Formula  Space group  Method  E_f [eV atom⁻¹]
LaSr3Pd  No. 107  r2SCAN+SOC  -0.2